Task: estimate the TASK result for VInAsF6 (P3) (on the lattice of VInSbF6).
Answer: maximum local spin moment 2.778 μB

Task: estimate the r2SCAN result for Zn2SO (P-4m2).
Answer: phonon thermal conductivity κ_ph in the plane normal to c at room temperature 19.45 W/(m·K), lattice thermal conductivity parallel to c (300 K) 15.16 W/(m·K) and mean κ_lat of the monoisotopic crystal at room temperature 18.73 W/(m·K)

Q: What does r2SCAN give for yttrium pentaphosphide (P21/m) (-1.6% uniaxial strain along [010]) (remark: without LO-TO splitting)?
A: The highest optical phonon frequency at Γ is 511 cm⁻¹.

Q: What does PET-OMat-S (machine-learned potential) give for LuZr4 (I4/m)?
A: The compression modulus is 73 GPa.